Computed values

hexagonal Cl1 H1 Hg1 S1 [P63mc] | r2SCAN+rVV10 | density 5.50 g/cm³ | energy above competing phases 95 meV/atom | cohesive energy 2.25 eV/atom
monoclinic Nb12 O29 [C2/m] | DFT (r2SCAN) | elongation of the equilibrium shape 1.13 | flatness of the equilibrium shape 1.46 | share of the equilibrium shape on its main form of face 41.5 % | mean surface energy of the equilibrium shape 0.77 J/m² | formation energy of a 5 nm particle -2.783 eV per atom | sphericity of the equilibrium shape 0.82
AgInMo2O8 [C2/c], (11-2) surface | DFT (r2SCAN) | surface energy 0.49 J/m2
BaZn(SeO3)2 [P21/c] | G0W0@r2SCAN | theoretical band gap by G0W0 6.53 eV; vs lab value: BaZn(SeO3)2 (phase not stated): optical gap 3.8 eV (monoclinic)
tetragonal Cd1 O5 Zn4 [I-4m2] | DFT (r2SCAN) | net moment 0.00 μB/atom
orthorhombic Au1 Sc2 [Pnma], (112) facet | DFT (r2SCAN) | surface energy 1.49 J/m2
monoclinic As1 Se1 Te1 [C2/m] | rev-vdW-DF2 | volume 28.0 Å³/atom
monoclinic Sb1 Si3 Te6 [P21/m] | r2SCAN+rVV10 | density 5.66 g/cm³ | energy above competing phases 187 meV/atom | cohesive energy 3.16 eV/atom | states at Fermi level 0.36 per eV per atom
Tl5Nb2S4Cl9 [Immm] | r2SCAN+rVV10 | energy of formation -1.26 eV/atom
rhombohedral Cu3 Ni7 [R-3m] | DFT (r2SCAN) | energy of formation 0.01 eV/atom
monoclinic Bi4 Pb1 S7 [Cm], neutral S vacancy (VS) | r2SCAN+rVV10 | change of the net moment by a vacancy 0.00 μB
rhombohedral Mg2 S1 Se1 [R-3m] | hybrid DFT (HSE06) | theoretical least direct gap 3.74 eV | theoretical band gap with spin-orbit coupling 2.77 eV
chalcopyrite zinc silicon arsenide | HSE06+D3 | theoretical band gap 1.70 eV; vs lab value: band gap 1.7 eV (chalcopyrite, 300 K, direct)
monoclinic Hg1 Se3 Zn2 [Cc], (010) facet | DFT (r2SCAN) | ionization energy 5.81 eV
triclinic C5H4O2N4 [P-1], C antisite on the N site (CN) | r2SCAN+rVV10, against HSE06's band edges | defect's acceptor level, above the valence-band top 1.62 eV | defect's deepest level, from the nearer band edge 1.53 eV
tetragonal Ag2 O8 Sr5 [I4/mmm] | DFT (r2SCAN) | volume 15.0 Å³/atom
cubic Cu3 La3 Sb4 [I-43d] | the study of doping limits (r2SCAN, against HSE06's band edges) | n-type doping limit below the conduction-band bottom 0.059 eV | p-type doping limit above the valence-band top -0.56 eV
triclinic Na4 O5 W1 [P-1], (110) facet | DFT (r2SCAN) | ionization energy 4.85 eV
rhombohedral N4 Y3 Zr1 [R-3m] | r2SCAN+rVV10 | density 6.24 g/cm³ | energy above competing phases 10 meV/atom | cohesive energy 6.82 eV/atom | states at Fermi level 0.15 per eV per atom
tetragonal Ge3 Nb1 Ta4 [I4/mcm], (211) facet | DFT (r2SCAN) | work function 4.30 eV
V2CuC [P63/mmc] | DFT (r2SCAN) | energy of formation -0.26 eV/atom
trigonal Mg1 Sb4 Se7 [P-3m1] | a fit to the RPA's screening (on r2SCAN's bands) | inverse range of the screening 1.19 Å⁻¹
cubic O8 Sr6 Zr1 [Fm-3m] | r2SCAN, at 0 K, by one route | spontaneous polarisation 0 μC/cm²
hexagonal Ca1 Cu1 Sb1 [P63/mmc], (10-12) facet | DFT (r2SCAN) | surface energy 0.79 J/m2